DFT results

Compound; Space group; Method; E_form [eV per atom]
Sn5ZnO6; Pm; PBE+D3(BJ); -1.3